Calculated properties

[HISS] Y6SnGeC2 (Fm-3m): longitudinal speed of sound in a polycrystal = 5.854 km/s, transverse speed of sound in a polycrystal = 3.650 km/s, elastic Debye temperature = 423.1 K
[PBEsol] Ta2NbC3 (Immm): longitudinal speed of sound in a polycrystal = 7.162 km/s, transverse speed of sound in a polycrystal = 4.252 km/s, elastic Debye temperature = 631.0 K
[PBEsol] PtCu2Al3 (Cmmm): longitudinal speed of sound in a polycrystal = 5.238 km/s, transverse speed of sound in a polycrystal = 2.563 km/s, elastic Debye temperature = 360.8 K
[HISS] Ba3Sr3S2Se4 (C2): longitudinal speed of sound in a polycrystal = 4.238 km/s, transverse speed of sound in a polycrystal = 2.467 km/s, elastic Debye temperature = 255.9 K